Simulation summary

the reaction Ir(C2H4)(Cp)* → Ir(C2H4)* + (Cp)* on Si-terminated IrSi(011) (axes b < a < c)
functional: rev-vdW-DF2
remark: this method puts whole depositions too far uphill
reaction energy with each species adsorbed separately: -0.20 eV